Formula  Theory  Remark  Thermochemical onset at 0 K [eV]
reaction MoO$_2$Cl$_2$(OH$_2$)(g) + e⁻ → MoO$_2$Cl$_2$⁻(g) + H$_2$O⁺(g) + e⁻  PBE0-D3(BJ)//ωB97X-D3(BJ)  not checked against measurements  10.10